Calculated properties

Si(100)-(2×1) surface made up of H–Si–Si–OH dimers with all OH groups on one side of the row, band of the O-H stretch of hydrogen-bonded OH bonded to Si (one mode per cell) at the reacting site after the step O-H* + Hf(NEtMe)4 → O-Hf(NEtMe)3* + HNEtMe, 1.2 nm² cell by DFT (PBEsol) (remark: not checked against measurements; the product may have lower forms; rough, from few k-points) => IR intensity per cell summed over both in-plane directions 1800 km/mol
α-cristobalite SiO<sub>2</sub>(101) surface with 4.9 single silanol groups per nm², band of the antisymmetric Si-C stretch of CH3 bonded to Si (mixed with the rock of CH3 bonded to Si; skeletal bend at Si bonded to two C, N and O; one mode per cell) at the reacting site after the step O-H* + SiMe2(NMe2)2 → O-SiMe2(NMe2)* + HNMe2, 1.6 nm² cell by r²SCAN+rVV10 (remark: not checked against measurements; the product may have lower forms) => infrared intensity I<sub>⊥</sub> (per cell, field perpendicular to the surface plane) 8.8 km/mol